PBEsol ΔSCF on r2SCAN+rVV10 geometries gives a surface Al atom (bonded to 6 Ni and 2 Al, and to F of the adsorbate; 0.3 Å above the adsorbate-free surface's top heavy atom) beside adsorbed atomic F on clean NiAl(110) surface (adsorbed at an areal density of 1.08/nm²) (remark: its lab check passed, but had no case like this) an Al 2p3/2 binding energy shift relative to the substrate peak of 0.16 eV.
r2SCAN ΔSCF on r2SCAN+rVV10 geometries predicts that a surface Al atom (bonded to 5 O, and to O of the adsorbate; 1.8 Å below the adsorbate-free surface's top heavy atom) beside intact adsorbed Ti(OMe)4 on amorphous Al2O3 with 7.2 OH groups/nm² (adsorbed at an areal density of 0.90/nm²) (remark: its lab check passed, but had no case like this; one small patch, and a learned potential made the glass; the surface is metastable, as it has a lower form) has an Al 2p3/2 binding energy shift relative to the substrate peak of 0.77 eV, an initial-state contribution to the substrate-referenced aluminum 2p3/2 binding-energy shift of 0.72 eV and a final-state contribution to the Al 2p3/2 core-level shift relative to the substrate peak of 0.05 eV.
HSE06 ΔSCF on r2SCAN+rVV10 geometries gives a surface Al atom (bonded to 3 N, and to C of the adsorbate; 0.1 Å below the adsorbate-free surface's top heavy atom) beside intact adsorbed MgCp2 on clean AlN(10-10) surface (adsorbed at an areal density of 1.08/nm²) (remark: its lab check passed, but had no case like this; partly dissociated, with a bond stretched by over 18%) an Al 2p3/2 binding energy shift relative to the substrate peak of 0.87 eV.
PBEsol ΔSCF on r2SCAN+rVV10 geometries gives a surface Al atom (bonded to 6 Ru and 4 Al, and to 2 C and Ru of the adsorbate; 0.1 Å below the adsorbate-free surface's top heavy atom) beside reacted tricarbonyl(2,3-dimethylbutadiene)ruthenium (split into C8H10O2Ru (on Al and Ru) and CO (on Ru)) on bare RuAl(110) (coverage 1.00 per nm²) (remark: its lab check passed, but had no case like this; other products may be lower) an Al 2p3/2 binding energy shift relative to the substrate peak of 0.61 eV.